Calculated properties

Compound  Space group  Case  Functional  Remark  Result
RuTi  Pm-3m  N trapped at a vacancy of Ti, N next to 1 Ru and 4 Ti, one Ru atom moved from its own site to a site of Ti  PBEsol on rescaled r2SCAN geometries  not checked against measurements  binding energy of interstitial nitrogen to the vacancy excluding ZPE (positive for attraction) 0.42 eV; N–vacancy binding energy (relative to interstitial N, positive for attraction, with r2SCAN ZPE correction) 0.41 eV
IrO₂  P4₂/mnm  bound N–vacancy pair, with the vacancy on the O site,, 3 Ir and 1 O around the nitrogen atom  r2SCAN meta-GGA  not checked against measurements  binding energy of interstitial nitrogen to the vacancy excluding ZPE (positive for attraction) 5.71 eV; ZPE-corrected binding energy of interstitial nitrogen to the vacancy (positive for attraction) 5.72 eV